Calculations on a neutral Sn atom on In's site in clean In-adatom InN(0001)-(2×2) surface (1.30 nm² cell) with r²SCAN+rVV10 (remark: the polar slab has an unscreened field) yield a Bader charge of the Sn atom (in an adatom's place) of -0.06 e, a Bader charge of the Sn atom (in the top atomic layer (a site that bears an adatom)) of 1.18 e, a Bader charge of Sn in the second subsurface layer of 2.00 e and a net Bader charge on the Sn atom, fifth atomic layer of 1.98 e.

Calculations on Si_Ga in free-standing monolayer GaTe with rev-vdW-DF2 (remark: such values missed their lab check) yield a trap level E_t − E_v (+1/0) of 1.04 eV, a trap depth E_c − E_t (+1/0) of 0.41 eV, an ε(+1/0) vs. vacuum of -4.46 eV, a trap level E_t − E_v (0/−1) of 1.60 eV, a trap depth E_c − E_t (0/−1) of -0.15 eV and an ε(0/-1) vs. vacuum of -3.90 eV.

With GGA-PBEsol, we obtain for migration of F along a Σ3 [1-10](112) symmetric tilt grain boundary in fcc-Ir (remark: the same calculation in r2SCAN missed its lab check) an energy of substitutional F relative to the lowest-energy F configuration there of 0.00 eV, an excess energy of the F_Ir–V_Ir defect complex over the most favorable F state there of 1.36 eV and an energy of the F interstitial relative to the lowest-energy F configuration there of 1.12 eV.

With r²SCAN+rVV10, we obtain for polar orthorhombic (Pca21) HfO2 with Al on 12.5% of the cation sites and W on 6.25% of the cation sites (stress-free, one quasi-random Hf26Al4W2O64 cell, uniform polarization reversal through the tetragonal structure) (remark: the tetragonal structure is distorted) a mean anion displacement relative to the cations of 0.431 angstrom and an effective charge per anion over the polarization reversal path of -1.90 e.